Task: estimate the OFR2 result for the neutral V_As defect (site 2 of 5) in As5 In8 P3 in P3m1 (48-atom supercell) (remark: doubtful).
Answer: total magnetization of the cell 0.334 μB and largest on-site spin moment 0.037 μB

Task: estimate the PBE0 result for substitutional vanadium on the platinum site in Pt1 S6 Zr2 in P-3m1 (1 out of 4).
Answer: total magnetization of the cell 1 μB and largest on-site spin moment 1.455 μB

Q: What does DFT-PBEsol give for the neutral V_Bi defect (7-fold site) in Bi2 Mn1 Te4 in P-1 (28-atom supercell) (remark: not the ground state)?
A: The total magnetization of the cell is 17 μB and the largest on-site spin moment is 4.074 μB.

Q: What does DFT-r2SCAN give for Cl substituting for N in zinc-blende GaN in F-43m (1 in 16) (remark: doubtful)?
A: The total magnetization of the cell is 0.370 μB and the largest on-site spin moment is 0.018 μB.

Q: What does DFT-PBEsol give for the Ru_Ag defect in 3R-AgInO2 (1 out of 7)?
A: The total magnetization of the cell is 3.074 μB.

Q: What does DFT-r2SCAN give for the Sb_Sn defect (6-fold site) in a sheet of O3 Sn2 (1 out of 12)?
A: The total magnetization of the cell is 1 μB and the largest on-site spin moment is 0.178 μB.

Task: estimate the HSE12s result for B substituting for P (9-fold site) in Mn3Ru3ZnP4 in P-6m2 (1 in 12).
Answer: total magnetization of the cell 36.95 μB and largest on-site spin moment 4.019 μB

Task: estimate the rev-vdW-DF2 result for Mn substituting for Te (3-fold site) in GeAs2Te4 in R-3m (1 in 16) (remark: doubtful: the moment doesn't fit the electron count, so bands are partly filled on this k-mesh).
Answer: total magnetization of the cell 2.863 μB and largest on-site spin moment 3.059 μB